First-principles data

[vdW-DF2] ZnSeO4 (I41/a) (remark: doubtful: it includes the strain energy of another functional's geometry): E_form = -0.7 eV atom⁻¹; vs experiment: ZnSeO4 (phase not stated): formation enthalpy -674 kJ/mol, or -1.16 eV/atom
[DFT (PBEsol)] Ru5NiAl6 (Cmmm): E_form = -0.7 eV atom⁻¹